DFT results

WTiMo2O8 (Cm)
functional: r2SCAN meta-GGA
D(E) averaged from about 0.4 eV below to about 0.4 eV above E_F: 0.346 states/eV per atom